Sc₅Fe₄Cu (P4/mmm, no. 123) by DFT-PBEsol → formation enthalpy -0.11 eV atom⁻¹
ordered Cd₀.₂₅Hg₀.₇₅Sn₀.₅Si₀.₅P₂ (C2, no. 5) by DFT-PBEsol → formation enthalpy -0.04 eV atom⁻¹
ZrNi₈ (I4/mmm, no. 139), ferromagnetic configuration by DFT (r2SCAN) → formation enthalpy -0.13 eV atom⁻¹
ScAgSe2 (P3m1) by MS-PBEl → formation enthalpy -1.10 eV atom⁻¹
CaRhPdGe₂ (I-4m2, no. 119) by hybrid DFT (HSE06) → formation enthalpy -0.83 eV atom⁻¹
NbRe₂Se₂Te₄ (P3m1, no. 156) by r2SCAN+rVV10 → formation enthalpy -0.22 eV atom⁻¹
CsInCuSe₂ (Cmme, no. 67) by hybrid DFT (HSE06) (remark: doubtful: it includes the strain energy of another functional's geometry) → formation enthalpy -0.49 eV atom⁻¹
Au₂HgSiSTe₃ (Cm, no. 8) by DFT-PBEsol → formation enthalpy -0.06 eV atom⁻¹
AgTl₅ (I4/mcm, no. 140) by hybrid DFT (HSE06) → formation enthalpy 0.07 eV atom⁻¹
InGeTe₂ (Fd-3m, no. 227) by PET-MAD-S 1.6 (machine-learned potential) → formation enthalpy -0.20 eV atom⁻¹
YAgPb (P6₃/mmc, no. 194) by r2SCAN+rVV10 → formation enthalpy -0.47 eV atom⁻¹
ordered YTi₀.₅Hf₁.₅Ir₃ (Immm, no. 71) by DFT-PBEsol → formation enthalpy -0.81 eV atom⁻¹
Ca₆Bi₂O (Fm-3m, no. 225) by hybrid DFT (HSE06) → formation enthalpy -1.07 eV atom⁻¹
CdIn2GeBi4 (I-42m) by SCAN (remark: doubtful: it includes the strain energy of another functional's geometry) → formation enthalpy 0.03 eV atom⁻¹
TaNbN2 (P-3m1) by MACE-MPA-0 (machine-learned potential) → formation enthalpy -1.01 eV atom⁻¹
Ba₂MgB₂O₆ (R-3m, no. 166) by vdW-DF-cx → formation enthalpy -3.04 eV atom⁻¹